Simulation summary

SiH3OC(CH3)(CHC(CH3)(O))/Mo(321)
functional: detailed balance with unit sticking on rev-vdW-DF2
remark: this method missed its lab check on binding energies; a lower, chelated state may have been missed; some starts fell apart, so it may be short-lived
common logarithm of the desorption rate coefficient k_des in s⁻¹ at 200 °C: -25.3
common logarithm of the desorption rate coefficient k_des in s⁻¹ at 300 °C: -17.4
common logarithm of the desorption rate coefficient k_des in s⁻¹ at 400 °C: -11.8